First-principles data

Task: estimate the DFT-PBEsol result for HgZn₄SSe₄ in R3m, no. 160.
Answer: volume 23 Å³/atom

Task: estimate the DFT-r2SCAN result for KInO₂ in R3m, no. 160.
Answer: cell parameter a 3.296 Å, lattice parameter c 18.68 Å, density 5.271 g cm⁻³ and average distance from each atom to its closest neighbor 2.340 Å